## C3I3As3 in R-3c, external pressure of 3 GPa
r²SCAN+D3(BJ) results
effective mass of electrons: 0.56 m_0

## AgAlGeO4 in I-4, +1.2% (001) biaxial strain
r²SCAN results
effective mass of electrons: 0.50 m_0

## CdSiP2 in I-42d, -1.5% biaxial strain in the (001) plane
TASK results
effective mass of electrons: 0.34 m_0

## Ca2PtO4 in Cmmm, external pressure of 12 GPa
GGA-PBEsol results
effective mass of electrons: 1.04 m_0

## C10H12As2O4 in P-1
LDA results
effective mass of electrons: 1.77 m_0

## FeN3O3Br in P6_3mc, external pressure of 2 GPa
r²SCAN+rVV10 results
remark: doubtful
effective mass of electrons: 4.79 m_0

## boron nitride in Fmm2, [100]–[010] shear strain: +4.5%
GFN1-xTB (tight binding) results
effective mass of electrons: 0.93 m_0

## Al2Se3S2 in Cm, +1% uniaxial strain along [010]
r²SCAN+D3(BJ) results
effective mass of electrons: 0.65 m_0

## C4H4N8 in P2_1/c, external pressure of 1.5 GPa
r²SCAN+D4 results
effective mass of electrons: 1.47 m_0

## Al4ZrTi2O12 in R-3
LAK results
effective mass of electrons: 2.86 m_0

## CdSnO2 in Pmm2, at 8 GPa
r²SCAN+D3(BJ) results
effective mass of electrons: 0.28 m_0

## C16H2Br2F10N4 in P-1, external pressure of 2 GPa
HSE06+D3 results
remark: doubtful
effective mass of electrons: 8.95 m_0

## AgAlSiSe4 in I-4
v2-sregTM results
effective mass of electrons: 0.24 m_0

## C4H10N2O4 in P2_1/c
LDA results
remark: doubtful
effective mass of electrons: 4.11 m_0

## Ga4Al2N5P in Cm
r²SCAN results
effective mass of electrons: 0.20 m_0

## Fr3RbAu4 in Pmmm
GGA-PBEsol results
effective mass of electrons: 0.18 m_0

## C3H6N10O3 in P1, external pressure of 8 GPa
PBEsol+D3(BJ) results
remark: doubtful
effective mass of electrons: 4.55 m_0

## MgZrTe2 in P6_3/mmc
MS2 results
remark: doubtful: the gap is so narrow that the bands may be inverted
effective mass of electrons: 0.58 m_0

## selenium monosulfide in P1
LDA results
effective mass of electrons: 0.78 m_0

## magnesium scandium sulfide in R-3m
rev-vdW-DF2 results
effective mass of electrons: 1.42 m_0

## Mg2Pb5S5Se2 in Cm, -1% uniaxial strain parallel to [010]
r²SCAN results
effective mass of electrons: 0.27 m_0

## AgCuAl2S4 in I-42m
GGA-PBEsol results
effective mass of electrons: 0.21 m_0

## LiPAsN in I2_12_12_1
BEEF-vdW results
effective mass of electrons: 0.42 m_0

## Rb4CdAs2 in R-3m
LAK results
effective mass of electrons: 0.26 m_0